Q: What does rev-vdW-DF2 give for Ru3 cluster adsorbed on clean GaAs(110) (most stable structure found, including reactions with the surface) (remark: the same calculation in r2SCAN+rVV10 missed its lab check; an atom lies within the surface; it reacts with the surface, and a lower structure may well be missing)?
A: The −E_form per atom of the adsorbed cluster, relative to isolated adatoms (positive = stable) is 0.73 eV.

Q: What does PBEsol ΔSCF on r2SCAN+rVV10 geometries give for a C atom (bonded to H and 2 C, and to Ga of the surface) of intact adsorbed acetylacetone (enol) on bare (101̄0) face of GaN (surface coverage 1.01 nm⁻²) (remark: not checked against measurements; at best metastable, as a reacted form is lower)?
A: The ΔBE(C 1s) vs. C bonded to H and 2 C in Hacac(g) is -0.87 eV.

Q: What does r2SCAN+rVV10 give for a C atom (in C2H5; bonded to 2 H and C, and to Ti of the surface) of the adsorbed product of the step ZnEt2 → ZnEt* + Et* on bare rutile TiO2(110) (coverage 0.87 per nm²) (remark: the product may have lower forms)?
A: The bonded C–H distance is 1.10 angstrom, the bonded C–C distance is 1.52 angstrom, the adsorbate–surface C–Ti bond length is 2.07 angstrom and the height along the surface normal, measured from the adsorbate-free slab's topmost heavy atom is 1.2 angstrom.

Task: estimate the RPBE result for a single Cl atom adsorbed on Ta(100) (remark: the same calculation in r2SCAN+rVV10 missed its lab check on barriers).
Answer: surface migration energy by the hopping mechanism, easiest direction 0.121 eV